Simulation summary

In4BiN3 in P-43m
functional: HSE06
remark: doubtful: it includes the strain energy of another functional's geometry
E_mix (ref. InN and InBi, both F-43m): 430.1 meV atom⁻¹